Simulation summary

Q: What does PET-OMAD-S (machine-learned potential) give for an atomically thin sheet of In4STe5 (remark: doubtful: the cell and its end members may not have kept one structure)?
A: The energy of mixing from In2S3 and In2Te3 as such sheets is 45.94 meV/atom.

Task: estimate the DFT-PBEsol result for a (1 1 1) slab of Fe (space group Fm-3m) (5.9 Å thick film) (remark: doubtful).
Answer: surface energy 3.09 J/m2
In experiments on Fe (phase not stated), the mean surface energy is 1.95 J/m² (solid-vapor surface).

Task: estimate the PW91 result for neutral V_{Sn} (site 2 of 2) in GeO8SiSn2 (space group Cmm2) (24 atoms/cell).
Answer: net spin moment of the cell 3.969 μB and largest spin moment on one atom 0.380 μB

Task: estimate the DFT-PBEsol result for a (11-20) slab of CuGaTe2 (space group R-3m) (8.1 Å thick film).
Answer: calculated band gap 0.00 eV
As measured, bulk CuGaTe2 (chalcopyrite, I-42d) has a band gap of 1.24 eV.

Task: estimate the DFT-r2SCAN result for Br6Mg2V (space group P-31m).
Answer: largest spin moment on one atom 2.671 μB

Task: estimate the r²SCAN+rVV10 result for a (0001)-oriented film of Pd2Rh (t_film ≈ 14 Å, surface ∥ parent {111}_cubic, outermost Pd → Pt).
Answer: magnetic moment 0.76 μB/atom

Q: What does PET-MAD-S 1.6 (machine-learned potential) give for a (1 0 0) slab of orthorhombic Ge2Mo (9.5 Å thick film)?
A: The surface energy is 1.72 J/m2.

Q: What does DFT (LDA) give for an atomically thin sheet of tungstenite (S2W) (space group P6_3/mmc) (1L)?
A: The cleavage energy is 0.21 J/m2.

Q: What does DFT (LDA) give for Cd3GaInO8Sn (space group Cm)?
A: The volume is 13.1 Å³/atom.

Q: What does DFT-PBEsol give for Ba2GeO6Re (space group P-3m1) (remark: doubtful: the cell and its end members may not have kept one structure)?
A: The energy of mixing from BaReO3 and BaGeO3 in the P63/mmc structure is 84.08 meV/atom.

Task: estimate the DFT-r2SCAN result for NbO10Ta2V (space group Pm).
Answer: calculated band gap 1.88 eV

Q: What does DFT-PBE give for NbTi (space group Cmmm)?
A: The lattice constant a is 3.262 Å, the lattice constant b is 4.630 Å, the lattice constant c is 4.641 Å, the density is 6.669 g/cm³, the mean distance to the nearest neighbour is 2.832 Å and the shortest distance between two atoms is 2.832 Å.